Computed values

At the r2SCAN+U level, Ca3Co2O7 in Cmc2_1 shows an average Bader volume of Ca of 11.2 Å3, an average Bader volume of Co of 6.7 Å3 and an average Bader volume of O of 11.9 Å3.
According to r2SCAN+rVV10, BaScBi in I4/mmm has an absorption cross section per particle volume (C_abs/V) for a small sphere immersed in water, 400 to 700 nm of 12 μm²/μm³ and an absorption cross section per particle volume (C_abs/V) for a small sphere immersed in water, 700 to 1350 nm of 6.1 μm²/μm³.